| formula | symmetry | method | result |
|---|---|---|---|
| ZrPdSn | P63/mmc | SevenNet-0 (machine-learned potential) | shear modulus (Hill average) 37.01 GPa; Young's modulus (Hill average) 101.2 GPa; elastic constant C11 188.1 GPa; elastic constant C12 105.7 GPa; elastic constant C13 94.31 GPa; elastic constant C33 178.6 GPa |
| Cu1 K1 S1 | Pnma, orthorhombic | PBEsol | shear modulus (Hill average) 5.23 GPa; Young's modulus (Hill average) 14.37 GPa; Poisson's ratio (Hill average) 0.373; longitudinal speed of sound in a polycrystal 3.158 km/s; transverse speed of sound in a polycrystal 1.420 km/s; elastic Debye temperature 155.7 K |
| Mg1 N1 Ni1 | P4/mmm, tetragonal | PET-OMat-S (machine-learned potential) | shear modulus (Hill average) 59.77 GPa; Young's modulus (Hill average) 155.7 GPa; elastic constant C11 164.4 GPa; elastic constant C12 77.63 GPa; elastic constant C13 72.53 GPa; elastic constant C33 546.0 GPa |
| K2NaYCl6 | R-3 | PBEsol | shear modulus (Hill average) 5.34 GPa; Young's modulus (Hill average) 14.61 GPa; elastic constant C11 31.90 GPa; elastic constant C12 17.78 GPa; elastic constant C13 12.59 GPa; elastic constant C33 21.90 GPa |
| O8 Pd1 Pt3 Rh4 | R-3m, rhombohedral | MACE-MPA-0 (machine-learned potential) | shear modulus (Hill average) 40.21 GPa; Young's modulus (Hill average) 110.7 GPa; elastic constant C11 164.9 GPa; elastic constant C12 114.1 GPa; elastic constant C13 124.2 GPa; elastic constant C33 391.4 GPa |
| Al1 As3 In5 P2 Sb1 | Pm, monoclinic | PBEsol | shear modulus (Hill average) 28.53 GPa; Young's modulus (Hill average) 73.59 GPa; highest zone-centre vibration of the computed cell 355.4 cm⁻¹; energy of mixing from In6P2As3Sb and Al6P2As3Sb in the Pmm2 structure 5.476 meV/atom; Poisson's ratio (Hill average) 0.290; Vickers hardness (empirical estimate) 4.308 GPa |
| In3 Pd2 Sc3 | P-62m, hexagonal | PET-MAD-S 1.6 (machine-learned potential) | shear modulus (Hill average) 49.74 GPa; Young's modulus (Hill average) 123.1 GPa; elastic constant C11 151.4 GPa; elastic constant C12 54.98 GPa; elastic constant C13 48.33 GPa; elastic constant C33 108.4 GPa |
| Ge2 Ni3 Pd1 Si2 Ti2 | C2, monoclinic | PET-OMat-S (machine-learned potential) | shear modulus (Hill average) 44.64 GPa; Young's modulus (Hill average) 121.6 GPa; highest zone-centre vibration of the computed cell 458.5 cm⁻¹; energy of mixing from TiNi2SiGe and TiPd2SiGe in the I4mm structure 12.97 meV/atom; Poisson's ratio (Hill average) 0.362; longitudinal speed of sound in a polycrystal 5.507 km/s |
| Cu1 Ge2 La2 Ni1 | P-6m2, hexagonal | SevenNet-l3i5 (machine-learned potential) | shear modulus (Hill average) 26.57 GPa; Young's modulus (Hill average) 71.80 GPa; elastic constant C11 128.1 GPa; elastic constant C12 79.13 GPa; elastic constant C13 61.04 GPa; elastic constant C33 88.12 GPa |
| Al3 Ga2 Mg3 Pd1 | P-62m, hexagonal | PET-OMat-S (machine-learned potential) | shear modulus (Hill average) 20.91 GPa; Young's modulus (Hill average) 56.86 GPa; elastic constant C11 96.03 GPa; elastic constant C12 49.54 GPa; elastic constant C13 59.60 GPa; elastic constant C33 77.66 GPa |
| Ag2 S1 Sb2 Se5 | Cm, monoclinic | PET-OMat-S (machine-learned potential) | shear modulus (Hill average) 9.97 GPa; Young's modulus (Hill average) 26.79 GPa; highest zone-centre vibration of the computed cell 267.2 cm⁻¹; energy of mixing from AgSbSe3 and AgSbS3 in the C2/m structure -0.014 meV/atom; Poisson's ratio (Hill average) 0.344; longitudinal speed of sound in a polycrystal 2.822 km/s |
| Bi1 Mg4 Pd5 | P4/mmm, tetragonal | MACE-MPA-0 (machine-learned potential) | shear modulus (Hill average) 28.04 GPa; Young's modulus (Hill average) 76.17 GPa; elastic constant C11 105.6 GPa; elastic constant C12 82.61 GPa; elastic constant C13 75.78 GPa; elastic constant C33 127.2 GPa |